Compound & Symmetry & Case & Theory & Remark & Result & lab value \\
\hline
silicon (Si) & #227 & brittle cleavage on a (111) plane containing an interstitial fluorine layer, 1.95 F atoms/nm² (1 per 4 primitive surface cells), charge-neutral supercell, cleaved between atomic layers 2.36 Å apart & r2SCAN & not checked against measurements & rigid ΔW_sep per F atom (doped minus pure crystal) -2.47 eV; peak tensile stress in unrelaxed cleavage 17.3 GPa; relative change in peak traction with respect to the pure crystal -22.3 % & - \\
appearance of H⁺ from gaseous CHF₂O under electron impact (co-products: COF₂ + 2 e⁻) & - & parent molecule: difluoromethoxy radical & CCSD(T)//ωB97X-D3(BJ) & not checked against measurements & reaction threshold energy from thermochemistry at 0 K 13.76 eV & - \\
wurtzite InN & P63mc & P on In's site, charge +2, no free-carrier scattering, 1e20 defects/cm³, averaged over directions & r2SCAN + T-matrix and Boltzmann transport & this method missed its lab check on dopants that give free carriers & κ_lat at room temperature with the defects modeled as pure mass disorder 72.3 W/mK & - \\
the aqueous cleavage of the Si-N bond of Si(NH2)3-NHSiH3 (a cluster model of silicon nitride) by HF2⁻ & - & 3 further explicit waters, etchant at 1 mol/L, associative path & PBE0-D3(BJ)/SMD//B3LYP-D4 & this method missed its lab check; in ωB97M-V/SMD it lies below a neighboring minimum, so is no barrier from that side & Gibbs free energy change from the isolated reactants to the second transition state (hydrogen transfer) at 25 °C 27.4 kJ/mol & - \\
gaseous Ta(NMe2)3 & - & name: tris(dimethylamido)tantalum & PBE0-D3(BJ)//ωB97X-D3(BJ) & - & relative electronic energy of the triplet (singlet = 0) 0.17 eV & - \\
amorphous indium gallium zinc oxide with an atomic ratio of In:Ga:Zn = 1:3:2 & - & Ga atom (neighbours O at 1.83, 1.83 and 1.84 Å; H at 1.68 Å; nearest metal Ga at 2.93 Å; 1.68 Å from the defect) at an O vacancy holding one H (charge -1; as H on metal; the missing O was bonded to 1 In and 2 Ga; nearest metals Ga at 1.8 Å, Ga at 2.0 Å, Ga at 2.8 Å, In at 3.0 Å and Zn at 3.3 Å) & r2SCAN & such values missed their lab check; a learned potential made the glass; metals trap two of the electrons, and in HSE06 such forms are almost never as stable as charge +1; includes a lasting rearrangement of the glass & C_Q (e²qQ/h) of ⁷¹Ga 14.6 MHz; quadrupolar asymmetry 0.66 & - \\
α-cristobalite SiO₂(101) surface with 4.9 single silanol groups per nm² & - & band of the C-C stretch of CH3 bonded to C (mixed with the wag of CH2 bonded to C and Si; one mode per cell) at the reacting site after the step O-H* + Si(nPr)Cl3 → O-Si(nPr)Cl2* + HCl, 1.6 nm² supercell & rev-vdW-DF2 & the product may have lower forms & average length of the stretching bonds 1.528 angstrom & - \\
amorphous-phase In₂O₃ & - & O atom (of a hydroxyl; neighbours In at 2.18 Å (which has 6 O), In at 2.23 Å (5 O), In at 2.36 Å (6 O); H at 0.984 Å; 0.98 Å from the defect) at interstitial H (charge +1; as a hydroxyl; nearest metals In at 2.5 Å, In at 2.6 Å, In at 2.9 Å, In at 3.1 Å and In at 3.3 Å) & r2SCAN ΔSCF & a learned potential made the glass; the structure isn't a minimum in HSE06; without the cell's charged background, about 0.2 eV higher per unit of positive charge & O 1s XPS binding energy shift vs. the mean over O atoms in the defect-free film 2.08 eV & - \\
gas-phase reaction AlH2(dmap) → AlH(dmap) + H & - & dmap: 1-dimethylamino-2-propoxide & PBE0-D3(BJ) & not checked against measurements & ΔH_298K of reaction 350.5 kJ/mol; reaction entropy at 298 K and 1 bar 117 J/(mol K) & - \\
one W atom on free-standing monolayer graphene with a single C vacancy at 6% biaxial stretching & - & at the site where it adsorbs & r2SCAN+rVV10 & - & Bader charge on the W atom 1.41 e; Hirshfeld magnetic moment of W 1.51 Bohr magnetons; M_tot 2 Bohr magnetons; nearest-neighbor W–C distance 1.95 angstrom & - \\
*HCOO → *CO₂ + *H over Ir(211) & - & - & r2SCAN+rVV10//rev-vdW-DF2 & not checked against measurements & reaction energy at infinite separation of the adsorbed species 0.15 eV & - \\
clean (001)-oriented C54 TiSi₂ surface & - & C atom (bonded to 2 H, O and C) of intact adsorbed EtOH, surface coverage 0.64 nm⁻² & PBEsol ΔSCF on r2SCAN+rVV10 geometries & its lab check passed, but had no case like this; the thin slab distorts; the surface is metastable, as it has a lower form & carbon 1s electron binding energy below the Fermi level after calibration against a single experimental peak 287.32 eV & - \\
MoSi2 & I4/mmm & C11b structure, in tension along [001], other stresses relaxed & RPBE & the same calculation in r2SCAN missed its lab check; in r2SCAN an instability sets in before the peak & tensile σ_ideal (first true-stress peak) 33.4 GPa & - \\
gas-phase ion-pair formation e⁻ + TiCl4(NMe3) → TiCl3(NMe3)⁺ + Cl⁻ + e⁻ & - & - & PBE0-D3(BJ)//ωB97X-D3(BJ) & not checked against measurements & reaction threshold energy from thermochemistry at 0 K 6.45 eV & - \\
rock-salt zirconium carbide & #225 & - & rev-vdW-DF2 & not checked against measurements & enthalpy of formation at 298 K (harmonic approximation) -0.986 eV/atom & - \\
an adatom of Bi on free-standing monolayer 1T-SnS2 & - & - & r2SCAN+rVV10 & a further charge may be stable & stable defect charge q (EF = midgap) 1 e & - \\
underdense amorphous InGaZnO₄ of density 5.24 g/cm³ & - & Ga atom (neighbours O at 1.81, 1.84 and 1.92 Å; nearest metal In at 2.99 Å; 1.82 Å from the defect) with the most spin in its sphere at an O vacancy (charge +1; the missing O was bonded to 2 Ga and 1 Zn; nearest metals Ga at 1.8 Å, Ga at 1.8 Å, Zn at 2.2 Å, Ga at 3.2 Å and In at 3.4 Å) & HSE06 on r2SCAN geometries & not checked against measurements; a learned potential made the glass; this method's Ga and In couplings were 30 to 70% too small in two measured radicals; the isotropic part lacks core polarization; this form is never the stable one in HSE06 & ⁶⁹Ga isotropic HFC constant 1242 MHz; smallest-magnitude ⁶⁹Ga A-tensor principal value 1185 MHz; principal ⁶⁹Ga hyperfine coupling constant of intermediate magnitude 1190 MHz; largest-magnitude ⁶⁹Ga A-tensor principal component 1352 MHz & - \\
tantalum (Ta) & #229 & substitutional copper complexed with a lattice vacancy (Cu_{Ta}–Va_{Ta}), in the most stable geometry along its diffusion pathway & r2SCAN & the same calculation in PBEsol missed its lab check & lowest principal value of the force dipole tensor (positive when it dilates the crystal) -18.2 eV; second-largest principal component of the elastic dipole tensor (positive if the defect expands the lattice) -18.2 eV; highest principal component of the elastic dipole tensor, P_max (positive for expansion of the host) -17.3 eV & - \\
a free-standing (011) film of 8 cation layers cut from polar orthorhombic (Pca21) ZrO2 & - & polar axis c, with 3 × (O replaced by 2 F) on each face per 38 Å² cell & r2SCAN on r2SCAN+rVV10 geometries & not checked against measurements & bulk energy of the parent phase with respect to monoclinic P21/c bulk 50.0 meV per cation; vacuum-level shift on going from the negatively to the positively polarised face -1.73 eV & - \\
amorphous In-Ga-Zn oxide (In:Ga:Zn = 3:1:1) & - & Zn atom (bonded to 4 O; 3.73 Å from the defect) at an O vacancy holding one H (charge -1; as H on metal; the missing O was bonded to 2 In and 1 Zn; nearest metals Ga at 1.1 Å, Zn at 1.8 Å, Zn at 2.0 Å, In at 3.3 Å and Zn at 3.4 Å) & LAK on r2SCAN geometries & such values missed their lab check; a learned potential made the glass; it may ionize in a larger cell; metals trap two of the electrons, and in HSE06 such forms are almost never as stable as charge +1 & ⁶⁷Zn NMR quadrupolar coupling parameter C_Q -17.6 MHz & - \\
LaCu2 & P6/mmm & - & RPBE + Boltzmann transport with electron-phonon scattering & the same calculation in r2SCAN missed its lab check & electrical resistivity due to phonon scattering at 295 K, current along a 16.2 micro-ohm cm; c-axis phonon-limited resistivity at 295 K 28.1 micro-ohm cm; resistivity due to phonon scattering at T = 295 K (1/σ_avg, with σ averaged over directions) 18.9 micro-ohm cm; electron mean free path λ at 295 K, from the ρλ product and the phonon-limited resistivity 6.20 nm & - \\
CdCl2-type cobalt chloride & - & - & optB88-vdW//rev-vdW-DF2 & not checked against measurements; open d shells are described poorly without a U & E_form -0.81 eV/atom & formation enthalpy -312.5 kJ/mol, or -1.08 eV/atom (hexagonal, 298 K) \\
R-stacked bilayer WSe₂ sliding from the AbA BcB to the AbA CaC configuration & - & under +2% biaxial strain, stacking listed bottom to top, anions in uppercase & LDA & not checked against measurements & strained lattice constant a (fixed at the isolated layer's value at this strain) 3.317 angstrom; change in the electrostatic potential discontinuity, top-side minus bottom-side vacuum 154.1 mV; 2D ferroelectric polarization (half the magnitude of the out-of-plane dipole change per area on switching) 0.682 pC/m; interlayer slip barrier 20.49 meV per unit cell; area-normalised energy barrier to interlayer sliding 2.150 meV/Å²; peak shear stress between the layers 576 MPa & - \\
zinc-blende gallium arsenide & #216 & erbium replacing gallium (Er_{Ga}) & DD-RSH-CAM & this charge state isn't settled & minimum Er–As interatomic distance in charge state +1 2.69 angstrom; distance of the Er atom from the lattice site, charge +1 0.57 angstrom & - \\
HfSi & Pnma & (100) surface, outer planes as cut: Si/Si/Hf/Hf at depths of 0.0/0.6/1.5/2.5 Å, axes: 6.9 × 3.8 × 5.2 Å & RPBE//rev-vdW-DF2 & not checked against measurements & WF 4.85 eV & - \\
Hf(NEt2)4 adsorbed on 4H-SiC(0001), with one OH on each top Si atom & - & molecular adsorption, coverage 0.56 nm⁻² & r2SCAN+rVV10 & an idealized termination & surface deformation energy 0.01 eV; molecular deformation energy on adsorption 0.06 eV; interaction energy of the deformed adsorbate and surface -1.01 eV; non-local van der Waals contribution to the adsorption energy -0.76 eV & - \\
a-TiO₂ with a surface OH coverage of 4.1 per nm² & - & reaction MoO2(acac)2 → MoO2(acac)* + acac* (MoO2(acac)2 = bis(acetylacetonato)dioxomolybdenum), 1.46 nm² surface unit cell & ωB97M-V//r2SCAN+rVV10 & r2SCAN+rVV10 missed its lab check on barriers; a higher saddle may lie on the way; an unconfirmed saddle; one patch of a glass that a learned potential made & energy of the transition state with respect to the separated reactants -0.95 eV & - \\
fourth transition state in the aqueous cleavage of the Si-O bond of Si(OH)2(O⁻)-OSiH3 (a cluster model of SiO2 in an alkali) by water (helped by H3PO4) & - & 3 further explicit waters, etchant at 1 mol/L, associative path; at this point: Si-O breaks & B3LYP-D4/C-PCM & - & d(Si–O) for the bond to the leaving group 2.254 angstrom; imag. freq. (abs. value) 152 cm⁻¹ & - \\
a-HfO₂ with a surface OH coverage of 6.7 per nm² & - & inhibitor layer of CF3COOH (bound by CF3COOH + OH* → C2O2F3* + H2O), 1.19 nm² surface unit cell & r2SCAN+rVV10 & this method missed its lab check on layers' densities and losses; one patch of a glass that a learned potential made & full-layer coverage, until sites run out or further molecules gain over 1.0 eV less than the first 4.2 molecules per nm² & - \\
gaseous MgH(NH2) & - & name: amidohydridomagnesium & binary-encounter-Bethe (BEB) theory on Hartree-Fock orbitals with an ωB97M-V threshold & not checked against measurements & 70 eV total electron ionisation (EI) cross-section 6.23 Å²; 100 eV total electron ionisation (EI) cross-section 5.82 Å²; 200 eV total electron ionisation (EI) cross-section 4.38 Å²; 500 eV total electron ionisation (EI) cross-section 2.48 Å²; 1000 eV total electron ionisation (EI) cross-section 1.48 Å² & - \\
gas-phase reaction Sn(iPr)(NMe2)3 + NH3 → Sn(iPr)(NH2)(NMe2)2 + HNMe2 & - & - & transition-state theory on ωB97M(2)//PBE0-D3(BJ) & not checked against measurements; the barrier from the reactants' complex may be much higher & log10(k′/s⁻¹), with k′ the pseudo-first-order rate constant at 100 Pa co-reactant and 200 °C -3.8; log10(k′/s⁻¹), with k′ the pseudo-first-order rate constant at 100 Pa co-reactant and 300 °C -2.7; log10(k′/s⁻¹), with k′ the pseudo-first-order rate constant at 100 Pa co-reactant and 400 °C -1.9 & - \\
adsorption structure of HCOOH on bare, non-hydroxylated β-Ga₂O₃(010) & - & molecular adsorption, coverage 0.73 nm⁻² & ωB97M-V//r2SCAN+rVV10 & the surface is metastable, as it has a lower form; at best metastable, as a reacted form is lower in r2SCAN+rVV10; a bond of the surface opens & energy of adsorption, negative when adsorption is favorable -2.20 eV & - \\